Computed values

When cleavage on the (111) plane of Si (space group Fd-3m) (cut between atomic planes 2.36 Å apart) is calculated with r2SCAN, the broken-bond density is 7.8 per nm² and the constrained (uniaxial-strain) modulus M normal to the plane is 208 GPa.

We ran r2SCAN on mode I cleavage on (10-10) in Al2O3 (aluminum(III) oxide) (space group R-3c) (corundum structure, cleaved between layers 1.15 Å apart, both surfaces O-terminated) and found that its broken-bond density is 25.9 per nm² and its constrained (uniaxial-strain) modulus M normal to the plane is 505 GPa.